* the aqueous reaction H2O2 + Ge(GeH3)4 → H2O + Ge(GeH3)3(OGeH3), undissociated molecules at 1 mol/L in pure water, no explicit solvent: ωB97M-V/SMD//B3LYP-D4 (remark: checked against only a few measurements) reaction free energy at 25 °C -328.9 kJ/mol, E_el(products) − E_el(reactants) -340.6 kJ/mol
* S(O)2(OH)(OOH) + Ge(OH)2(SiH3)2 reaction yielding H2SO4 + Ge(OH)2(SiH3)(OSiH3) in water, non-ionized species at 1 mol·L⁻¹ in pure water, solvent not modeled explicitly: r2SCAN-D4/SMD//B3LYP-D4 (remark: checked against only a few measurements) reaction free energy at 25 °C -463.4 kJ/mol
* HF + GeH2(OH)(SiH3) reaction yielding H2O + GeH2F(SiH3) in water, non-ionized species at 1 mol·L⁻¹ in pure water, solvent not modeled explicitly: PBE0-D3(BJ)/SMD//B3LYP-D4 (remark: checked against only a few measurements; the continuum hydrates HF too weakly) reaction free energy at 25 °C -29.1 kJ/mol
* aqueous reaction H2O + [P(O)2(OH)(OP(O)(OH)2)]⁻ → H3PO4 + [P(O)2(OH)2]⁻, non-ionized species at 1 mol·L⁻¹ in pure water, solvent not modeled explicitly: LC-ωPBE-D3(BJ)/SMD//B3LYP-D4 (remark: checked against only a few measurements) reaction free energy at 25 °C 2.4 kJ/mol
* HF + GaCl2(SbH2)(H2O) reaction yielding GaFCl2(H2O) + SbH3 in water, non-ionized species at 1 mol·L⁻¹ in pure water, solvent not modeled explicitly: PBE0-D3(BJ)/SMD//B3LYP-D4 (remark: checked against only a few measurements; the continuum hydrates HF too weakly) reaction free energy at 25 °C -12.3 kJ/mol
* the aqueous reaction H2O2 + SiH2(SiH3)2 → SiH(OOH)(SiH3)2 + H2, undissociated molecules at 1 mol/L in pure water, no explicit solvent: r2SCAN-D4/SMD//B3LYP-D4 (remark: checked against only a few measurements) reaction free energy at 25 °C -33.2 kJ/mol
* aqueous reaction HF + H8F2O5Si5 (SMILES F[Si]1(F)O[SiH2]O[SiH2]O[SiH2]O[SiH2]O1) → SiF3(OSiH2OSiH2OSiH2OSiH2OH), non-ionized species at 1 mol·L⁻¹ in pure water, solvent not modeled explicitly: LC-ωPBE-D3(BJ)/SMD//B3LYP-D4 (remark: checked against only a few measurements; the continuum hydrates HF too weakly) reaction free energy at 25 °C 8.1 kJ/mol
* aqueous reaction HOOCCOOH + Sn(OH)2(CH3)(OSn(OH)2(CH3)) → Sn(OH)3(CH3) + Sn(OH)2(CH3)(OC(O)(C(O)(OH))), non-ionized species at 1 mol·L⁻¹ in pure water, solvent not modeled explicitly: ωB97M-V/C-PCM//B3LYP-D4 (remark: checked against only a few measurements) reaction free energy at 25 °C -18.4 kJ/mol
* the aqueous reaction HCl + SiF3(N(SiH3)2) → SiF3Cl + SiH3(NHSiH3), undissociated molecules at 1 mol/L in pure water, no explicit solvent: DLPNO-CCSD(T)/CBS//B3LYP-D4 plus ωB97M-V/SMD solvation (remark: checked against only a few measurements) reaction free energy at 25 °C -6.7 kJ/mol
* H3PO4 + GaCl2(AsH2)(H2O) → P(O)(OH)2(OGaCl2(H2O)) + AsH3 in water, non-ionized species at 1 mol·L⁻¹ in pure water, solvent not modeled explicitly: DLPNO-CCSD(T)/CBS//B3LYP-D4 plus ωB97M-V/SMD solvation (remark: checked against only a few measurements) reaction free energy at 25 °C -23.7 kJ/mol
* NH2OH + Ge(OH)2(GeH3)2 reaction yielding Ge(OH)2(GeH3)(ONH2) + GeH4 in water, non-ionized species at 1 mol·L⁻¹ in pure water, solvent not modeled explicitly: PBE0-D3(BJ)/SMD//B3LYP-D4 (remark: checked against only a few measurements) reaction free energy at 25 °C -4.3 kJ/mol
* Si(OCH3)3(CH2CH2CH3) + H2O reaction yielding Si(OH)(OCH3)2(CH2CH2CH3) + CH3OH in water, non-ionized species at 1 mol·L⁻¹ in pure water, solvent not modeled explicitly: r2SCAN-D4/SMD//B3LYP-D4 (remark: checked against only a few measurements) reaction free energy at 25 °C -9.8 kJ/mol
* HCl + Si2H6 reaction yielding SiH3Cl + SiH4 in water, non-ionized species at 1 mol·L⁻¹ in pure water, solvent not modeled explicitly: ωB97M-V/C-PCM//B3LYP-D4 (remark: checked against only a few measurements) reaction free energy at 25 °C -87.4 kJ/mol
* H2O + SiCl(OH)2(OSiH3) reaction yielding HCl + Si(OH)3(OSiH3) in water, non-ionized species at 1 mol·L⁻¹ in pure water, solvent not modeled explicitly: PBE0-D3(BJ)/SMD//B3LYP-D4 (remark: checked against only a few measurements) reaction free energy at 25 °C -6.4 kJ/mol
* aqueous reaction H3PO4 + H10N6OSi4 (SMILES O[Si]12N[SiH]3N[SiH](N[SiH](N3)N1)N2) → H13N6O5PSi4 (SMILES N[SiH]1N[SiH]2N[SiH](N1)N[Si](O)(OP(=O)(O)O)N2), non-ionized species at 1 mol·L⁻¹ in pure water, solvent not modeled explicitly: r2SCAN-D4/SMD//B3LYP-D4 (remark: checked against only a few measurements) reaction free energy at 25 °C -144.5 kJ/mol
* HF + GeCl(OH)2(OGeH3) reaction yielding GeH3(OH) + GeFCl(OH)2 in water, non-ionized species at 1 mol·L⁻¹ in pure water, solvent not modeled explicitly: ωB97M-V/SMD//B3LYP-D4 (remark: checked against only a few measurements; the continuum hydrates HF too weakly) reaction free energy at 25 °C -18.7 kJ/mol, E_el(products) − E_el(reactants) -10.3 kJ/mol
* CH3C(O)OOH + SiH2(OH)(SiH3) reaction yielding CH3COOH + SiH2(OH)(OSiH3) in water, non-ionized species at 1 mol·L⁻¹ in pure water, solvent not modeled explicitly: PBE0-D3(BJ)/SMD//B3LYP-D4 (remark: checked against only a few measurements) reaction free energy at 25 °C -511.4 kJ/mol
* the aqueous reaction H2O + Si(OH)3(CH2SiH3) → SiH3(CH3) + Si(OH)4, undissociated molecules at 1 mol/L in pure water, no explicit solvent: ωB97M-V/SMD//B3LYP-D4 (remark: checked against only a few measurements) reaction free energy at 25 °C -95.7 kJ/mol, E_el(products) − E_el(reactants) -82.9 kJ/mol
* H3PO4 + Si(OH)2(GeH3)2 → Si(OH)2(GeH3)(OP(O)(OH)2) + GeH4 in water, non-ionized species at 1 mol·L⁻¹ in pure water, solvent not modeled explicitly: LC-ωPBE-D3(BJ)/SMD//B3LYP-D4 (remark: checked against only a few measurements) reaction free energy at 25 °C -100.4 kJ/mol
* H2O2 + Hf(OH)3(NH2) reaction yielding NH3 + Hf(OH)3(OOH) in water, non-ionized species at 1 mol·L⁻¹ in pure water, solvent not modeled explicitly: LC-ωPBE-D3(BJ)/SMD//B3LYP-D4 (remark: checked against only a few measurements) reaction free energy at 25 °C -77.1 kJ/mol
* HF + SiH3(GeH3) reaction yielding SiH2F(GeH3) + H2 in water, non-ionized species at 1 mol·L⁻¹ in pure water, solvent not modeled explicitly: r2SCAN-D4/SMD//B3LYP-D4 (remark: checked against only a few measurements; the continuum hydrates HF too weakly) reaction free energy at 25 °C -86.2 kJ/mol
* HF + SiHBr(SiH3)2 reaction yielding HBr + SiHF(SiH3)2 in water, non-ionized species at 1 mol·L⁻¹ in pure water, solvent not modeled explicitly: DLPNO-CCSD(T)/CBS//B3LYP-D4 plus ωB97M-V/SMD solvation (remark: checked against only a few measurements; the continuum hydrates HF too weakly) reaction free energy at 25 °C -9.2 kJ/mol
* the aqueous reaction HF + Si(NH2)4 → NH3 + SiF(NH2)3, undissociated molecules at 1 mol/L in pure water, no explicit solvent: LC-ωPBE-D3(BJ)/SMD//B3LYP-D4 (remark: checked against only a few measurements; the continuum hydrates HF too weakly) reaction free energy at 25 °C -94.6 kJ/mol
* reaction of Si(NH2)3(NHSi(OH)3) with HF in water to yield SiF(NH2)3 and Si(OH)3(NH2), non-ionized species at 1 mol·L⁻¹ in pure water, solvent not modeled explicitly: ωB97M-V/SMD//B3LYP-D4 (remark: checked against only a few measurements; the continuum hydrates HF too weakly) reaction free energy at 25 °C -85.6 kJ/mol, E_el(products) − E_el(reactants) -63.8 kJ/mol
* the aqueous reaction CH3C(O)OOH + SiH2(OH)(SiH2F) → CH3COOH + SiH2(OH)(OSiH2F), undissociated molecules at 1 mol/L in pure water, no explicit solvent: ωB97M-V/C-PCM//B3LYP-D4 (remark: checked against only a few measurements) reaction free energy at 25 °C -574.2 kJ/mol
* HOCl + GeH2(GeH3)2 reaction yielding HCl + GeH2(GeH3)(OGeH3) in water, non-ionized species at 1 mol·L⁻¹ in pure water, solvent not modeled explicitly: LC-ωPBE-D3(BJ)/SMD//B3LYP-D4 (remark: checked against only a few measurements) reaction free energy at 25 °C -258.9 kJ/mol
* HF + Si(OH)(GeH3)2(SiH3) reaction yielding SiF(OH)(GeH3)2 + SiH4 in water, non-ionized species at 1 mol·L⁻¹ in pure water, solvent not modeled explicitly: PBE0-D3(BJ)/SMD//B3LYP-D4 (remark: checked against only a few measurements; the continuum hydrates HF too weakly) reaction free energy at 25 °C -110.9 kJ/mol
* H2O2 + Ge(SiH3)3(SiH2OH) reaction yielding H2O + Ge(SiH3)3(OSiH2OH) in water, non-ionized species at 1 mol·L⁻¹ in pure water, solvent not modeled explicitly: LC-ωPBE-D3(BJ)/SMD//B3LYP-D4 (remark: checked against only a few measurements) reaction free energy at 25 °C -424.0 kJ/mol
* aqueous reaction C8H24O4Si4 (SMILES C[Si]1(C)O[Si](C)(C)O[Si](C)(C)O[Si](C)(C)O1) + H2O → Si(OH)(CH3)2(OSi(CH3)2(OSi(CH3)2(OSi(OH)(CH3)2))), non-ionized species at 1 mol·L⁻¹ in pure water, solvent not modeled explicitly: ωB97M-V/SMD//B3LYP-D4 (remark: checked against only a few measurements) reaction free energy at 25 °C 30.9 kJ/mol, E_el(products) − E_el(reactants) -1.2 kJ/mol
* HF + Ge(OH)3(OGeH3) reaction yielding GeH3(OH) + GeF(OH)3 in water, non-ionized species at 1 mol·L⁻¹ in pure water, solvent not modeled explicitly: DLPNO-CCSD(T)/CBS//B3LYP-D4 plus ωB97M-V/SMD solvation (remark: checked against only a few measurements; the continuum hydrates HF too weakly) reaction free energy at 25 °C -18.2 kJ/mol
* SiH2F2 + H2O2 reaction yielding H2O + SiHF2(OH) in water, non-ionized species at 1 mol·L⁻¹ in pure water, solvent not modeled explicitly: LC-ωPBE-D3(BJ)/SMD//B3LYP-D4 (remark: checked against only a few measurements) reaction free energy at 25 °C -454.0 kJ/mol
* aqueous reaction CH6O6Si4 (SMILES C[Si]12O[SiH]3O[SiH](O[SiH](O3)O1)O2) + H3PO4 → CH9O10PSi4 (SMILES C[Si]1(OP(=O)(O)O)O[SiH]2O[SiH](O)O[SiH](O2)O1), non-ionized species at 1 mol·L⁻¹ in pure water, solvent not modeled explicitly: ωB97M-V/SMD//B3LYP-D4 (remark: checked against only a few measurements) reaction free energy at 25 °C -47.8 kJ/mol, E_el(products) − E_el(reactants) -97.0 kJ/mol